At the r2SCAN level, SrAl2Sb2O7 (R32) (remark: signs depend on the cell's orientation) shows an e11 coefficient of -0.18 C m⁻² and an e14 coefficient of -0.05 C m⁻².
According to r²SCAN and r²SCAN+rVV10, MgCdZn2Se4 (I-42m) has a static dielectric constant of 9.
At the r2SCAN level, MgMoO4·H2O (P-1) shows a square root of the a-axis mean-square displacement of O at 298 K of 0.115 Å, a root mean square displacement (RMSD) of O along the crystallographic b axis at 298 K of 0.109 Å, a 298 K rms displacement ⟨u_c²⟩^(1/2) of oxygen atoms of 0.127 Å, a square root of the a-axis mean-square displacement of H at 298 K of 0.158 Å, a root mean square displacement (RMSD) of H along the crystallographic b axis at 298 K of 0.161 Å and a 298 K rms displacement ⟨u_c²⟩^(1/2) of hydrogen atoms of 0.264 Å.
According to r²SCAN with spin–orbit coupling, electrons in RbVO2(SeO4)·3H2O (P21) has an absolute Seebeck coefficient S(T = 600 K) at doping level N = 1e+18 cm⁻³ of -784 uV/K, an absolute Seebeck coefficient S(T = 600 K) at doping level N = 1e+19 cm⁻³ of -586 uV/K, an absolute Seebeck coefficient S(T = 600 K) at doping level N = 1e+20 cm⁻³ of -387 uV/K and an absolute Seebeck coefficient S(T = 600 K) at doping level N = 1e+21 cm⁻³ of -184 uV/K.